First-principles data

1. diamond cubic Si (Fd-3m, #227), substitutional arsenic impurity adjacent to a substitutional arsenic impurity, total magnetic moment 0 μB for q = +2 and 1 μB for q = +1: HSE (remark: the pair isn't bound at some charges; such values missed their lab check) relaxation energy in charge state +2, from the equilibrium geometry of charge state +1 0.22 eV, dimensionless Huang–Rhys coupling constant S for the defect relaxing in charge state +2 from its charge +1 geometry 8.6, effective phonon energy ħΩ in charge state +2, along the +2/+1 configuration coordinate 25 meV, relaxation energy in charge state +1, from the equilibrium geometry of charge state +2 0.16 eV, dimensionless Huang–Rhys coupling constant S for the defect relaxing in charge state +1 from its charge +2 geometry 8.1, effective phonon energy ħΩ in charge state +1, along the +2/+1 configuration coordinate 20 meV
2. monoclinic HfO2 (P21/c, #14), carbon substituting for oxygen adjacent to silicon substituting for hafnium, at the O site with 4 Hf neighbors (average distance 2.20 Å), spin moment 1 μB in the -1 charge state and 0 μB in the -2 charge state: r²SCAN (remark: one charge is never the lowest (negative U); such values missed their lab check) relaxation energy in charge state -1, from the equilibrium geometry of charge state -2 1.01 eV, dimensionless Huang–Rhys coupling constant S for the defect relaxing in charge state -1 from its charge -2 geometry 27, effective phonon energy ħΩ in charge state -1, along the -1/-2 configuration coordinate 31 meV, relaxation energy in charge state -2, from the equilibrium geometry of charge state -1 1.02 eV, dimensionless Huang–Rhys coupling constant S for the defect relaxing in charge state -2 from its charge -1 geometry 27, effective phonon energy ħΩ in charge state -2, along the -1/-2 configuration coordinate 32 meV